We ran r²SCAN on ordered CdGeAs0.75P1.25 (Cm, monoclinic) (remark: doubtful: it includes the strain energy of another functional's geometry) and found that its mixing energy relative to CdGeP2 and CdGeAs2 in the Cm structure is -8.063 meV/atom.